Calculated properties

| Crystal | Space group | Functional | Shear modulus [GPa] | Young's modulus of elasticity [GPa] |
|---|---|---|---|---|
| chromium tribromide | Pm-3m | r²SCAN+U | 22 | 54 |
| tantalum rhenium boride (TaRe6B3) | P63mc | DFT (r2SCAN) | 149 | 394 |
| LiNbB3H | Cmcm | DFT (r2SCAN) | 90 | 213 |
| vanadium cobalt boride (VCoB2) | Amm2 | DFT (r2SCAN) | 181 | 440 |
| holmium vanadium boride (HoV2B6) | P6/mmm | DFT (PBE) | 221.9 | 507 |
| LaPtAu | C2/m | r²SCAN+rVV10 | 23 | 63 |
| thallium yttrium copper telluride (Tl2YCuTe3) | P63/mmc | r²SCAN+rVV10 | 19.6 | 50.2 |
| iron beryllium boride (FeBeB) | Cmcm | DFT (r2SCAN) | 148 | 352 |
| CuAuIn2Te4 | P-42m | r²SCAN+rVV10 | 12.7 | 33.4 |
| intermetallic Gd3Mg | I4/mmm | DFT (PBE) | 19 | 48 |
| tantalum iron germanide (TaFeGe) | Pnma | DFT (r2SCAN) | 86.7 | 225 |
| calcium yttrium iridium boride (CaYIr4B4) | F222 | DFT (r2SCAN) | 55 | 152 |
| intermetallic LaAuGa2 | Cmcm | r²SCAN+rVV10 | 45 | 115 |
| intermetallic GdAl3 | P63/mmc | DFT (r2SCAN) | 47 | 115 |
| yttrium iron aluminum germanide (Y3FeAl3Ge2) | P-62m | DFT (r2SCAN) | 72 | 170 |
| lithium europium nickel nitride (LiEu2NiN2) | Pmmm | DFT (r2SCAN) | 44 | 113 |